Simulation summary

compound & space group & theory & result \\
\hline
ordered HgS$_{0.8}$Te$_{0.2}$ & I$\bar{4}$m2, #119 & PBEsol & volume 27.2 Å³/atom \\
τ-AlMn & - & r²SCAN+rVV10 & net magnetic moment 1.30 μB/atom \\